First-principles data

compound; space group; case; theory; remark; result
alpha-quartz SiO2; P3221; B on Si's site next to interstitial H, charge +1, spin 1/2, about C1 symmetry, nucleus: O with 1 B at 1.37 Å and 1 Si at 1.63 Å, 2.38 Å from the atom with the most spin; HSE06 hybrid DFT; HSE06, which gave the structure, may spread the hole too far; spin-up minus spin-down p occupation in the atom's PAW sphere 0.021 electrons
wet-etch step in which aqueous F⁻ breaks the Ge-Si bond of the SiGe cluster model Ge(SiH3)(OH)2-SiH3; -; 1 further explicit water, etchant at 1 mol/L, associative path; r²SCAN-D4/SMD//B3LYP-D4; "this method missed its lab check; with so few waters the separated reactants lie too high, so the etchant seems too reactive"; relative free energy of the product complex (PC) at 25 °C, with the sum of the isolated reactants set to zero -10.4 kJ mol⁻¹
gas-phase reaction [InH2(OH)]2 → 2 InH2(OH); -; -; ωB97M(2)//PBE0-D3(BJ); not checked against measurements; enthalpy of dissociation at 298 K 203.5 kJ mol⁻¹
W(110) (clean surface); -; "reaction C4H9* + H2O → C4H10 + OH* at a full inhibitor layer of butanethiol (bound by BuSH → C4H9* + S* + ½ H2; 2.7 per nm²), surface cell area 1.48 nm²"; r²SCAN+rVV10; -; "H–C separation at the saddle point for the bond that forms 1.76 angstrom; O–H separation at the saddle point for the bond that breaks 1.01 angstrom; C-W interatomic distance at the TS geometry (min. of 4 bonds broken in the reaction) 2.33 angstrom; longest of the 4 scissile C–W bond lengths in the TS geometry 3.75 angstrom; lower bound on the imaginary frequency along the reaction coordinate at the transition state 89 cm^-1; ZPE contribution to the energy of the transition state measured from the separated reactants 0.10 eV"
the reaction SiF3CH3* → SiF2CH3* + F* on Si-terminated tetragonal MoSi2(112); -; -; r²SCAN+rVV10//rev-vdW-DF2; the same calculation in rev-vdW-DF2 missed its lab check; "reaction barrier measured from the adsorbed reactant 0.98 eV; E_TS − E(gas-phase reactant) 0.64 eV"
Ag segregated to the coincidence interface between Cu(111) and C-terminated 3C-SiC(-1-1-1); -; one impurity atom per 0.72 nm², near-coincidence match of 13:9 surface cells, in-plane rotation 13.9°, misfit accommodated by straining SiC -1.4% and -1.4%; r2SCAN meta-GGA; "this method missed its lab check; an idealized interface, with no sites tried inside the SiC; includes a transfer of charge that parted faces wouldn't have"; "Rice-Wang change in work of separation per solute atom, solute on the SiC fracture surface (negative if embrittling) 0.04 eV; solute effect on work of separation, ΔW_sep per unit area, solute on the SiC cleavage surface 0.01 J/m^2"
phosphosilicate glass with one P to eight Si (modelled as Si32P4O74); -; reaction Si-O + HCl → Si-Cl + H-O of one molecule with one Si-O bond, at one 1.63 Å bond picked for a low transition state, with the attacked Si bonded to 4 O, and the leaving O to 2 Si at an angle of 137° to the bond, at the transition state; r²SCAN+rVV10; "the glass is a bond-switching model; the highest of 2 saddles"; "QTAIM charge of the attacked Si center 3.17 e; leaving O Bader charge -1.46 e; AIM charge on the chlorine atom from the reactant molecule -0.74 e; Bader charge on the transferred H atom 0.66 e"
gas-phase dissociation Rh(MeCp)(C2H4) → Rh(MeCp) + C2H4; -; -; r²SCAN-D4//ωB97X-D3(BJ); not checked against measurements; bond dissociation energy at 0 K 2.17 eV
aqueous conversion of [NbOF2(OH)3]²⁻ (octahedral, singlet) to [NbO2F2(OH)]²⁻ (trigonal bipyramidal, singlet); -; balancing H2O in the liquid state; ωB97M-V/SMD//B3LYP-D4 with no outer waters; not checked against measurements; standard-state Gibbs free energy change (25 °C) 10.8 kJ mol⁻¹
GaAl7N8; Cm; Be on Ga's site, an ordered alloy; HSE06 hybrid DFT; -; "nearest-neighbour Be–N distance, charge state 0 1.72 angstrom; displacement of Be from the lattice site in charge state 0 0.40 angstrom; nearest-neighbour Be–N distance, charge state -1 1.83 angstrom; displacement of Be from the lattice site in charge state -1 0.02 angstrom"
zincite (zinc(II) oxide); -; N-S pair (N_O–S_O), charge -1, atom: N with 4 Zn at 1.90 to 1.91 Å, part of the defect; r2SCAN meta-GGA; -; ground-state partial charge on nitrogen from Bader analysis -1.48 e
amorphous oxide with a metal composition of In:Ga:Zn = 2:2:1; -; O atom (bonded to 3 In and 1 Ga at 1.84 to 2.57 Å), defect-free quenched configuration #1; HSE06 on r²SCAN geometries; "such values missed their lab check; a learned potential made the glass"; electric quadrupole coupling constant C_Q of the O-17 nucleus 4.28 MHz
ZnF2(110); -; reaction Zn(CH3)* + F* → Zn vacancy + ZnF(CH3)(g) at a top Zn atom (originally bonded to 5 F), 1.65 nm² cell; r²SCAN+rVV10; not checked against measurements; E_des(etch product) 2.45 eV
Mo(110), with half a layer of O in threefold hollows (2×1); -; "O atom (in C6H15O3Si; bonded to C and Si; one of 2 alike) of reacted Si(OEt)4 (split into C6H15O3Si (on Mo and O) and C2H5O (on Mo)), coverage 0.89 per nm²"; PBEsol ΔSCF on r²SCAN+rVV10 geometries; "its lab check passed, but had no case like this; other products may be lower; the hole is probably overscreened in this small cell"; O 1s core-level binding energy relative to E_F (calibrated against one experimental peak) 532.62 eV
the reaction CH4* → CH3* + H* on Al-terminated θ-CuAl2(001) precovered with 8.2 CH3 per nm²; -; 1.46 nm² cell; rev-vdW-DF2; "this method missed its lab check on clean surfaces' barriers; the surface itself rearranges; the layer rearranges into a higher form than its reference, and a lower one may exist"; reverse activation barrier from the separately adsorbed products 1.38 eV
Zn adatom on freestanding 1H-MoS2 (monolayer) with one Mo atom substituted by Re; -; adatom binding site, substrate supercell of 81 atoms; r²SCAN+rVV10; the spin state depends on the k-mesh; "highest occupied level relative to vacuum on the atom side -4.59 eV; lowest unoccupied molecular orbital (LUMO) energy with respect to the vacuum on the atom's side of the sheet -4.41 eV"
gas-phase reaction WOCl4(SMe2) → WOCl4 + Me2S; -; -; a collision-limit estimate on ωB97M(2)//PBE0-D3(BJ); not checked against measurements; "upper bound on log10(k∞/s⁻¹) at 200 °C 9.7; upper bound on log10(k∞/s⁻¹) at 300 °C 11.2; upper bound on log10(k∞/s⁻¹) at 400 °C 12.2"
amorphous oxide with a metal composition of In:Ga:Zn = 3:1:1; -; "Zn atom (bonded to 5 O; 2.06 Å from the defect) at an O vacancy holding one H (charge -1; as H on metal; the missing O was bonded to 2 In and 2 Zn; nearest metals Ga at 1.6 Å, In at 1.6 Å, Zn at 2.1 Å, Ga at 3.2 Å and Zn at 3.4 Å)"; r2SCAN meta-GGA; "such values missed their lab check; a learned potential made the glass; it may ionize in a larger cell; metals trap two of the electrons, and in HSE06 such forms are almost never as stable as charge +1"; "C_Q (e²qQ/h) of ⁶⁷Zn -35.5 MHz; EFG asymmetry parameter η 0.48"
Ru(0001) fully covered with fcc-site H; -; "C atom (in C5H9N2, which has no bond to the surface; bonded to H and 2 N) of reacted 1,3-dimethylimidazol-2-ylidene (turned into C5H9N2 (with H from the slab, with no bond to the surface)), adsorbed at an areal density of 0.99/nm²"; r²SCAN ΔSCF on r²SCAN+rVV10 geometries; "its lab check passed, but had no case like this; other products may be lower; a charge-transfer final state, so the main line may lie higher"; C 1s core-level binding energy relative to E_F (calibrated against one experimental peak) 286.98 eV
pristine Si(100) with tilted dimers in a p(2×2) arrangement; -; reaction SiHCl3 → SiHCl2* + Cl*, surface cell area 1.18 nm²; HSE06-D3(BJ)//r²SCAN+rVV10; "r2SCAN+rVV10 missed its lab check on barriers; a lower path may exist"; "activation barrier from the adsorbed state 0.17 eV; TS energy relative to separated reactants -0.44 eV"
Cl replacing O in the TiN(001) / a-HfO2 / TiN(001) stack with 5.2 O atoms per nm² in excess; -; interface #1, 2.3 Å from the electrode's outermost atomic layer, first shell of 1 Hf and 1 Ti, 8.6×10¹³/cm²; r2SCAN meta-GGA; "one site in one model; not checked against measurements"; E_f(E_F,electrode) relative to molecular Cl2 and molecular O2 1.20 eV
GaAs (gallium(III) arsenide); F-43m; periodically ordered alloy containing 1 Be_Ga per 8 Ga lattice sites, charge-neutral Ga7BeAs8 cell with F-43m symmetry, sheared on the (111) plane in the [11-2] direction, remaining stresses relaxed to zero; r2SCAN meta-GGA; -; "shortest Be–As bond length at peak stress among bonds present in the unstrained crystal 2.24 angstrom; longest Be-As distance at maximum stress among pairs that are neighbours in the undeformed lattice 2.45 angstrom; shortest Ga–As bond length at peak stress among bonds present in the unstrained crystal 2.43 angstrom; longest Ga-As distance at maximum stress among pairs that are neighbours in the undeformed lattice 2.57 angstrom"
attack by HF(aq) on the SiON model cluster Si(NH2)(OH)2-OSiH3 with rupture of the Si–O bond; -; plus 3 explicit H2O, etchant conc. 1 M, proceeding associatively on a path other than the lowest found; LC-ωPBE-D3(BJ)/SMD//B3LYP-D4; this method missed its lab check; ΔG‡ at 25 °C (maximum rise in G from the reactants or any prior minimum) 86.3 kJ mol⁻¹
monoclinic hafnium dioxide; -; Au interstitial defect (Au_i), spin magnetic moments of 0 and 1 μB in charge states +3 and +2, respectively; HISS; "one charge is never the lowest (negative U); the host also self-traps holes; such values missed their lab check"; "vertical luminescence energy for valence-band hole capture, initial defect charge +2 1.30 eV; vertical excitation energy from the VBM to the defect level, initial charge state +3 4.26 eV"
gaseous AlCl(OSiMe3); -; name: chloro(trimethylsiloxo)aluminium; binary-encounter-Bethe (BEB) theory on Hartree-Fock orbitals with an ωB97M-V threshold; not checked against measurements; "Maxwell-averaged electron ionisation rate coefficient ⟨σv⟩ at T_e = 2 eV 4.7e-16 m³/s; Maxwell-averaged electron ionisation rate coefficient ⟨σv⟩ at T_e = 3 eV 3.6e-15 m³/s; Maxwell-averaged electron ionisation rate coefficient ⟨σv⟩ at T_e = 5 eV 2.4e-14 m³/s; Maxwell-averaged electron ionisation rate coefficient ⟨σv⟩ at T_e = 10 eV 1.3e-13 m³/s"
O at an interstitial site in amorphous In-Zn oxide (In:Zn = 2:1 at. ratio); -; site whose q = 0 relaxed structure is a peroxide, In–O distances 2.17 and 2.18 Å to one O and 2.14 and 2.26 Å to its partner, n-type limit with E_F at the CBM, ½O2 reservoir; DD-PBE0; "a learned potential made the glass; not checked against measurements, and a related check on crystals missed; a single hole may be bound too weakly; one site in one model"; formation energy at charge -1 0.28 eV
RuAl (ruthenium monoaluminide); Pm-3m; free-standing (110) slab, 1.9 nm thick,, 9-atomic-layer slab, ordered H adsorption on the top side at a coverage of 7.9 × 10¹⁴ atoms/cm², conduction along [1-10] at 300 K; RPBE on rescaled r²SCAN geometries; "not checked against measurements; a slightly lower magnetic state may exist; for the clean film: functionals differ widely on its moments"; ballistic conductance relative to the clean film along the same crystal direction 0.902
outward diffusion of F at the Al/Ni-terminated NiAl(110) surface; -; 1.4 F atoms/nm², from its most stable site 2.15 to 4.3 Å deep to that up to 2.15 Å deep; BEEF-vdW on rescaled rev-vdW-DF2 geometries; not checked against measurements; energy barrier for the entire pathway, neglecting zero-point vibrational energy 0.22 eV
zircon-type hafnium orthosilicate; -; diffusion of interstitial P, path: the lowest for long-range travel along one line, charge -1; HSE06 hybrid DFT; not checked against measurements; "diffusion barrier 1.02 eV; pressure derivative of the migration barrier, dE_m/dP 0.0 Å³; rate of change of the diffusion barrier with equibiaxial tensile strain in the (001) plane -89 meV/%; lowest (signed) strain coefficient of the migration energy among orientations, under uniaxial tension along [100] -118 meV/%; maximum strain derivative of the migration barrier over orientations, uniaxial stress along [100] (tensile strain positive) 33 meV/%"
gas-phase dissociation BH2(tBu) → BH(tBu) + H; -; -; PBE0-D3(BJ)//ωB97X-D3(BJ); not checked against measurements; bond dissociation energy at 0 K 4.27 eV
Ag_Co in FM Co(0001) (site depth 1.9 Å); -; -; RPBE on rescaled rev-vdW-DF2 geometries; the same calculation in rev-vdW-DF2 missed its lab check on pure metals; "reaction energy for substituting Ag for Co, consuming solid Ag and forming ferromagnetic solid Co 1.73 eV; segregation energy E_seg with respect to the same type of site at a depth of 4.0 Å (negative if this site is favoured) 0.14 eV"
one added water molecule (whole or as two hydroxyls) in amorphous Ga-Zn oxide (Ga:Zn = 1:1); -; at a site beside a void where it rests at charge 0 as two hydroxyls, with O bonded to Zn at 2.10 Å, Zn at 2.16 Å, Ga at 2.16 Å, and O bonded to Ga at 1.88 Å, Zn at 2.17 Å, Zn at 2.44 Å, Fermi level at the conduction band minimum, against water vapour; HSE06 (relaxed in HSE06); "a learned potential made the glass; not checked against measurements, and a related check on crystals missed; without dispersion; one site in one model"; formation energy at charge 0 -0.86 eV